Calculated properties

According to r2SCAN+rVV10, tetragonal CdCl₂Cs₂I₂ [I4/mmm] (remark: with a line 88% as strong at 109 cm⁻¹) has a wavenumber of the most intense infrared absorption band of 188 cm⁻¹.
At the r2SCAN+rVV10 level, LiSGaF (F₆GaLiSr) [P3̄1c] (remark: with a line 89% as strong at 497 cm⁻¹) shows a wavenumber of the most intense infrared absorption band of 410 cm⁻¹.
According to r2SCAN+rVV10, orthorhombic Cs₂F₂H₂Sr [Pbam] (remark: with a line 98% as strong at 587 cm⁻¹) has a wavenumber of the most intense infrared absorption band of 548 cm⁻¹.